| Compound | Symmetry | Case | Functional | Remark | Result |
|---|---|---|---|---|---|
| TaWMo$_{3}$S$_{10}$ | Cm | 2D form, 2L | HSE12s | - | calculated band gap 0.00 eV |
| PtS$_{2}$ | Fd$\bar{3}$m | neutral Pt vacancy defect (VPt), 24-site supercell, μ_S at the S-rich limit | r²SCAN | doubtful: the cell, or its vacuum, may be too small for this result | formation energy 2.93 eV |
| In$_{3}$O$_{4}$ | I4$_{1}$/amd | Sn at the In position (SnIn) (4-fold site), 1 of 12 replaced | PBEsol | - | density of states within about 0.4 eV of the Fermi level 0.129 states/eV per atom |
| Sc$_{5}$SiSe$_{4}$(100) surface | I4/m | film thickness 8.6 Å | PBEsol | - | work function 3.22 eV |